According to SevenNet-0 (machine-learned potential), Hg$_{3}$Zn$_{3}$Se$_{5}$Te (space group P3m1) has a shear modulus (Hill average) of 13.37 GPa, a Young's modulus (Hill average) of 36.50 GPa, an elastic constant C11 of 62.89 GPa, an elastic constant C12 of 38.30 GPa, an elastic constant C13 of 31.38 GPa and an elastic constant C33 of 77.53 GPa. At the SevenNet-l3i5 (machine-learned potential) level, MoMnIrGe (space group F$\bar{4}$3m) shows a shear modulus (Hill average) of 25.51 GPa, a Young's modulus (Hill average) of 73.51 GPa, an elastic constant C11 of 218.1 GPa, an elastic constant C12 of 202.2 GPa, an elastic constant C44 of 52.62 GPa and a Poisson's ratio (Hill average) of 0.441. According to PET-OMat-S (machine-learned potential), Fe$_{4}$CoSe$_{8}$ (space group C2/m) has a shear modulus (Hill average) of 39.53 GPa, a Young's modulus (Hill average) of 98.82 GPa, a Poisson's ratio (Hill average) of 0.250, a longitudinal speed of sound in a polycrystal of 4.181 km/s, a transverse speed of sound in a polycrystal of 2.414 km/s and an elastic Debye temperature of 309.0 K. According to SevenNet-0 (machine-learned potential), TiGa$_{2}$ (space group Cmmm) has a shear modulus (Hill average) of 21.73 GPa, a Young's modulus (Hill average) of 60.43 GPa, a Poisson's ratio (Hill average) of 0.391, a longitudinal speed of sound in a polycrystal of 4.304 km/s, a transverse speed of sound in a polycrystal of 1.823 km/s and an elastic Debye temperature of 244.2 K. At the SevenNet-0 (machine-learned potential) level, Cd$_{7}$HgSeTe$_{7}$ (space group Pmm2) shows a shear modulus (Hill average) of 10.08 GPa, a Young's modulus (Hill average) of 27.61 GPa, a Poisson's ratio (Hill average) of 0.369, a longitudinal speed of sound in a polycrystal of 2.921 km/s, a transverse speed of sound in a polycrystal of 1.331 km/s and an elastic Debye temperature of 135.6 K. According to PET-OMat-S (machine-learned potential), ErNiSb (space group F$\bar{4}$3m) (with the lattice vectors of ErNiBi) has a shear modulus (Hill average) of 52.09 GPa, a Young's modulus (Hill average) of 125.3 GPa, an elastic constant C11 of 153.4 GPa, an elastic constant C12 of 28.65 GPa, an elastic constant C44 of 46.16 GPa and a Poisson's ratio (Hill average) of 0.203. According to MACE-MPA-0 (machine-learned potential), Hf4N2O5 (space group I4cm) has a shear modulus (Hill average) of 109.4 GPa, a Young's modulus (Hill average) of 280.7 GPa, an elastic constant C11 of 427.3 GPa, an elastic constant C12 of 118.2 GPa, an elastic constant C13 of 106.2 GPa and an elastic constant C33 of 423.4 GPa. At the GGA-PBEsol level, Pb$_{4}$SSe$_{3}$ (space group R$\bar{3}$m) shows a shear modulus (Hill average) of 30.91 GPa, a Young's modulus (Hill average) of 78.20 GPa, an elastic constant C11 of 94.86 GPa, an elastic constant C12 of 28.44 GPa and an elastic constant C13 of 43.33 GPa.